DFT results

Mg5Zn [Amm2]
functional: DFT (r2SCAN)
C_abs/V of a small sphere in water (400–700 nm): 4.2 μm²/μm³
C_abs/V of a small sphere in water (700–1350 nm): 1.1 μm²/μm³

CaCo2P2 [I4/mmm]
functional: DFT (r2SCAN)
C_abs/V of a small sphere in water (400–700 nm): 20 μm²/μm³
C_abs/V of a small sphere in water (700–1350 nm): 8.2 μm²/μm³

Zr2Ir2In [P4/mbm]
functional: DFT (r2SCAN)
C_abs/V of a small sphere in water (400–700 nm): 13 μm²/μm³
C_abs/V of a small sphere in water (700–1350 nm): 5.1 μm²/μm³

Ca4BiAsN [I4mm]
functional: r2SCAN+rVV10
C_abs/V of a small sphere in water (400–700 nm): 1.7 μm²/μm³
C_abs/V of a small sphere in water (700–1350 nm): 20 μm²/μm³

Ba2Pd6GeTe [C2/m]
functional: DFT (r2SCAN)
C_abs/V of a small sphere in water (400–700 nm): 19 μm²/μm³
C_abs/V of a small sphere in water (700–1350 nm): 6.9 μm²/μm³

La5PtAu2 [Pbam]
functional: DFT (r2SCAN)
C_abs/V of a small sphere in water (400–700 nm): 30 μm²/μm³
C_abs/V of a small sphere in water (700–1350 nm): 4.4 μm²/μm³

Rh7In [Fm-3m]
functional: DFT (r2SCAN)
C_abs/V of a small sphere in water (400–700 nm): 11 μm²/μm³
C_abs/V of a small sphere in water (700–1350 nm): 1.8 μm²/μm³

Mg2Pd8Al [C2/m]
functional: DFT (r2SCAN)
C_abs/V of a small sphere in water (400–700 nm): 19 μm²/μm³
C_abs/V of a small sphere in water (700–1350 nm): 4.9 μm²/μm³

Mn2CoIr [I-4m2]
functional: DFT (r2SCAN)
C_abs/V of a small sphere in water (400–700 nm): 10 μm²/μm³
C_abs/V of a small sphere in water (700–1350 nm): 3.3 μm²/μm³

SbSe2 [Cmcm]
functional: r2SCAN+rVV10
C_abs/V of a small sphere in water (400–700 nm): 7.4 μm²/μm³
C_abs/V of a small sphere in water (700–1350 nm): 2.7 μm²/μm³

Fe3Rh4Zn [R-3m]
functional: DFT (r2SCAN)
C_abs/V of a small sphere in water (400–700 nm): 9.6 μm²/μm³
C_abs/V of a small sphere in water (700–1350 nm): 3.0 μm²/μm³

NbRh4Pt4 [I4/mmm]
functional: DFT (r2SCAN)
C_abs/V of a small sphere in water (400–700 nm): 7.9 μm²/μm³
C_abs/V of a small sphere in water (700–1350 nm): 2.9 μm²/μm³

Mg6Pt2Au [Immm]
functional: DFT (r2SCAN)
C_abs/V of a small sphere in water (400–700 nm): 18 μm²/μm³
C_abs/V of a small sphere in water (700–1350 nm): 3.9 μm²/μm³

TaNb6Pd [I4/mmm]
functional: DFT (r2SCAN)
C_abs/V of a small sphere in water (400–700 nm): 13 μm²/μm³
C_abs/V of a small sphere in water (700–1350 nm): 2.6 μm²/μm³

YZrRh2 [P4/mmm]
functional: DFT (r2SCAN)
C_abs/V of a small sphere in water (400–700 nm): 18 μm²/μm³
C_abs/V of a small sphere in water (700–1350 nm): 7.1 μm²/μm³

Ti4Sn2BN [P-3m1]
functional: DFT (r2SCAN)
C_abs/V of a small sphere in water (400–700 nm): 13 μm²/μm³
C_abs/V of a small sphere in water (700–1350 nm): 5.6 μm²/μm³

Rb3PtP2 [C2/c]
functional: r2SCAN+rVV10
C_abs/V of a small sphere in water (400–700 nm): 9.1 μm²/μm³
C_abs/V of a small sphere in water (700–1350 nm): 4.6 μm²/μm³

Zr4Ir2N [Fd-3m]
functional: DFT (r2SCAN)
C_abs/V of a small sphere in water (400–700 nm): 12 μm²/μm³
C_abs/V of a small sphere in water (700–1350 nm): 5.6 μm²/μm³

W2Ni3Si [P6_3/mmc]
functional: DFT (r2SCAN)
C_abs/V of a small sphere in water (400–700 nm): 12 μm²/μm³
C_abs/V of a small sphere in water (700–1350 nm): 3.6 μm²/μm³

SrCa2Cu2 [P4/mbm]
functional: DFT (r2SCAN)
C_abs/V of a small sphere in water (400–700 nm): 40 μm²/μm³
C_abs/V of a small sphere in water (700–1350 nm): 5.8 μm²/μm³

Sc3AgN [Imma]
functional: DFT (r2SCAN)
C_abs/V of a small sphere in water (400–700 nm): 17 μm²/μm³
C_abs/V of a small sphere in water (700–1350 nm): 7.4 μm²/μm³

Zr2Rh5As [Pbam]
functional: DFT (r2SCAN)
C_abs/V of a small sphere in water (400–700 nm): 8.6 μm²/μm³
C_abs/V of a small sphere in water (700–1350 nm): 2.9 μm²/μm³

NiIrZn [C2/m]
functional: DFT (r2SCAN)
C_abs/V of a small sphere in water (400–700 nm): 15 μm²/μm³
C_abs/V of a small sphere in water (700–1350 nm): 3.4 μm²/μm³

SrPd2ZnAl [I-4m2]
functional: DFT (r2SCAN)
C_abs/V of a small sphere in water (400–700 nm): 30 μm²/μm³
C_abs/V of a small sphere in water (700–1350 nm): 3.6 μm²/μm³

Sr2Ni4SnSb3 [P-4m2]
functional: DFT (r2SCAN)
C_abs/V of a small sphere in water (400–700 nm): 24 μm²/μm³
C_abs/V of a small sphere in water (700–1350 nm): 8.8 μm²/μm³

Y2NiPt3Si4 [P-4m2]
functional: DFT (r2SCAN)
C_abs/V of a small sphere in water (400–700 nm): 20 μm²/μm³
C_abs/V of a small sphere in water (700–1350 nm): 7.6 μm²/μm³

Hf6CoGe2 [P-62m]
functional: DFT (r2SCAN)
C_abs/V of a small sphere in water (400–700 nm): 15 μm²/μm³
C_abs/V of a small sphere in water (700–1350 nm): 5.1 μm²/μm³

Ti3Nb2Rh [Cmmm]
functional: DFT (r2SCAN)
C_abs/V of a small sphere in water (400–700 nm): 12 μm²/μm³
C_abs/V of a small sphere in water (700–1350 nm): 3.9 μm²/μm³

Y3Ru2Au [P4/mmm]
functional: DFT (r2SCAN)
C_abs/V of a small sphere in water (400–700 nm): 21 μm²/μm³
C_abs/V of a small sphere in water (700–1350 nm): 5.9 μm²/μm³

Ca3Mg2In2 [Immm]
functional: DFT (r2SCAN)
C_abs/V of a small sphere in water (400–700 nm): 28 μm²/μm³
C_abs/V of a small sphere in water (700–1350 nm): 4.7 μm²/μm³

Sc5Zn2Bi [I4/mcm]
functional: DFT (r2SCAN)
C_abs/V of a small sphere in water (400–700 nm): 20 μm²/μm³
C_abs/V of a small sphere in water (700–1350 nm): 6.7 μm²/μm³

PtCu2Au [Pmmm]
functional: DFT (r2SCAN)
C_abs/V of a small sphere in water (400–700 nm): 19 μm²/μm³
C_abs/V of a small sphere in water (700–1350 nm): 4.8 μm²/μm³